Computed values

a single Co adatom on Al(111) with Ta in a quarter of its top layer
functional: r²SCAN+rVV10
remark: this method missed its lab check on metal adatoms; functionals disagree on its spin; the added element's arrangement is assumed; one such structure, met by chance
adsorption energy referenced to the free atom, for the incorporated or reconstructed state: -4.433 eV

single Ta atom adsorbed on Au(111)
functional: r²SCAN+rVV10
remark: this method missed its lab check on metal adatoms; one such structure, met by chance
adsorption energy referenced to the free atom, for the incorporated or reconstructed state: -6.595 eV